Simulation summary

[DFT (r2SCAN)] tetragonal P2O5 (space group P41212, no. 92): nearest-neighbour P–O distance = 1.52 Å
[r²SCAN+rVV10] Sr4MnAs4 (space group P42/nmc): nearest-neighbour Mn–As distance = 2.42 Å, nearest-neighbour Sr–As distance = 3.17 Å
[DFT (r2SCAN)] Ba2Mg4InGe3 (space group P-4m2): nearest-neighbour Mg–Ge distance = 2.68 Å, nearest-neighbour Mg–In distance = 2.87 Å, nearest-neighbour Ba–Ge distance = 3.57 Å
[DFT (r2SCAN)] monoclinic CaAg3Al3 (space group P21/m, no. 11): nearest-neighbour Ag–Al distance = 2.59 Å, nearest-neighbour Ca–Ag distance = 3.03 Å
[DFT (r2SCAN)] tetragonal Ta3Si (space group I-4, no. 82): nearest-neighbour Ta–Si distance = 2.58 Å
[DFT (r2SCAN)] tetragonal Ti3Rh2Cu (space group P4/mmm, no. 123): nearest-neighbour Ti–Cu distance = 2.65 Å, nearest-neighbour Ti–Rh distance = 2.65 Å
[DFT (r2SCAN)] cubic Cu3(PF6)F6 (space group Im-3m, no. 229): nearest-neighbour P–F distance = 1.61 Å, nearest-neighbour Cu–F distance = 1.88 Å
[DFT (r2SCAN)] orthorhombic Pd3Au2Sb (space group Cmmm, no. 65): nearest-neighbour Pd–Sb distance = 2.73 Å, nearest-neighbour Pd–Au distance = 2.83 Å
[DFT (r2SCAN)] orthorhombic Nb6PtC4 (space group Cmcm, no. 63): nearest-neighbour Nb–C distance = 2.11 Å, nearest-neighbour Nb–Pt distance = 2.65 Å
[DFT (r2SCAN)] Mn3NiPt4 (space group I4/mmm): nearest-neighbour Mn–Pt distance = 2.68 Å, nearest-neighbour Ni–Pt distance = 2.68 Å
[r²SCAN+rVV10] Eu2SI (space group R-3m): nearest-neighbour Eu–S distance = 2.87 Å, nearest-neighbour Eu–I distance = 3.32 Å
[DFT (r2SCAN)] V2RhGa (space group I4/mmm): nearest-neighbour Rh–Ga distance = 2.56 Å, V–V nearest-neighbor distance = 2.56 Å
[DFT (r2SCAN)] SrRh2GaGe (space group P4/nmm): nearest-neighbour Rh–Ge distance = 2.48 Å, nearest-neighbour Rh–Ga distance = 2.52 Å, nearest-neighbour Sr–Rh distance = 3.25 Å
[DFT (r2SCAN)] tetragonal SrLa4 (space group I4/mmm, no. 139): La–La nearest-neighbor distance = 3.75 Å, Sr–Sr nearest-neighbor distance = 3.86 Å
[DFT (r2SCAN)] orthorhombic SrLa3Co (space group Cmmm, no. 65): nearest-neighbour La–Co distance = 2.74 Å, Sr–Sr nearest-neighbor distance = 3.98 Å
[DFT (r2SCAN)] Sc3CoIr2Sn3 (space group P-62m): nearest-neighbour Co–Sn distance = 2.62 Å, nearest-neighbour Ir–Sn distance = 2.79 Å, nearest-neighbour Sc–Ir distance = 2.84 Å
[r²SCAN+U] triclinic Na2FeSnF6 (space group P1, no. 1): nearest-neighbour Fe–F distance = 2.03 Å, nearest-neighbour Na–F distance = 2.19 Å, nearest-neighbour Sn–F distance = 2.31 Å
[DFT (r2SCAN)] orthorhombic TiIr5 (space group Cmmm, no. 65): Ir–Ir nearest-neighbor distance = 2.71 Å, nearest-neighbour Ti–Ir distance = 2.71 Å
[DFT (r2SCAN)] Ti4Co7Si6 (space group Im-3m): nearest-neighbour Co–Si distance = 2.30 Å, nearest-neighbour Ti–Co distance = 2.63 Å
[DFT (r2SCAN)] tetragonal Ca2RhPd3Ge4 (space group P-4m2, no. 115): nearest-neighbour Pd–Ge distance = 2.48 Å, nearest-neighbour Rh–Ge distance = 2.49 Å, nearest-neighbour Ca–Pd distance = 3.16 Å
[DFT (r2SCAN)] tetragonal Mn5Sb4 (space group I4/m, no. 87): nearest-neighbour Mn–Sb distance = 2.74 Å
[DFT (r2SCAN)] tetragonal La5Rh15B4 (space group P4/mmm, no. 123): nearest-neighbour Rh–B distance = 2.06 Å, Rh–Rh nearest-neighbor distance = 2.83 Å, nearest-neighbour La–Rh distance = 2.91 Å
[DFT (r2SCAN)] hexagonal Sc3RhZn3Ge2 (space group P-62m, no. 189): nearest-neighbour Rh–Zn distance = 2.57 Å, nearest-neighbour Zn–Ge distance = 2.57 Å, nearest-neighbour Sc–Rh distance = 2.72 Å
[r²SCAN+rVV10] triclinic C9H12Cl2NO4P (space group P-1, no. 2): nearest-neighbour H–O distance = 1.00 Å, nearest-neighbour C–H distance = 1.08 Å, nearest-neighbour C–N distance = 1.31 Å, nearest-neighbour C–O distance = 1.33 Å, C–C nearest-neighbor distance = 1.37 Å, nearest-neighbour P–O distance = 1.48 Å
[DFT (r2SCAN)] orthorhombic Ca3Au5Ga6 (space group Pmmn, no. 59): nearest-neighbour Au–Ga distance = 2.62 Å, nearest-neighbour Ca–Ga distance = 3.09 Å, nearest-neighbour Ca–Au distance = 3.10 Å
[DFT (r2SCAN)] tetragonal PrAu2Al2 (space group P4/nmm, no. 129): nearest-neighbour Au–Al distance = 2.51 Å, nearest-neighbour Pr–Al distance = 3.36 Å
[DFT (r2SCAN)] monoclinic CrNi3P4 (space group Pm, no. 6): nearest-neighbour Cr–P distance = 2.23 Å, nearest-neighbour Ni–P distance = 2.27 Å
[DFT (r2SCAN)] Rb3Li2HgF8 (space group P-3m1): nearest-neighbour Li–F distance = 1.74 Å, nearest-neighbour Hg–F distance = 2.20 Å, nearest-neighbour Rb–F distance = 2.62 Å
[r²SCAN+rVV10] Ca2Bi10O17 (space group Cm): nearest-neighbour Bi–O distance = 2.00 Å, nearest-neighbour Ca–O distance = 2.35 Å
[DFT (r2SCAN)] tetragonal LaMgCdGe2 (space group I-4m2, no. 119): Ge–Ge nearest-neighbor distance = 2.56 Å, nearest-neighbour Cd–Ge distance = 2.77 Å, nearest-neighbour Mg–Ge distance = 2.77 Å, nearest-neighbour La–Ge distance = 3.32 Å
[r²SCAN+U] monoclinic Na4Ni5(PO4)2(P2O7)2 (space group P21/c, no. 14): nearest-neighbour P–O distance = 1.50 Å, nearest-neighbour Ni–O distance = 2.01 Å, nearest-neighbour Na–O distance = 2.27 Å
[DFT (r2SCAN)] tetragonal Li6Po2Se (space group I4/mmm, no. 139): nearest-neighbour Li–Se distance = 2.71 Å, nearest-neighbour Li–Po distance = 2.85 Å